Calculated properties

Compound  Symmetry  System  Functional  Result  lab value
Li2SiS3  Cc  -  HSE06  lattice parameter a 6.491 angstrom; b 11.88 angstrom; lattice constant c 6.219 angstrom; crystal density 1.970 g cm⁻³; average nearest-neighbor distance 2.196 angstrom; lattice angle β of the conventional cell 103.6 degrees  Li2SiS3 (equilibrium orthorhombic, Cmc21): density = 1.97 g/cm³ (calculated from lattice parameters)
Ba3Zn2P4  C2/m  Ga substituting for Zn, 1 in 8  r²SCAN  lattice parameter a 16.50 angstrom; b 4.384 angstrom; lattice constant c 7.067 angstrom; ⟨d_NN⟩ (dopant site, 4-fold coordination) 2.488 angstrom; volume change per atom 0.075 %  -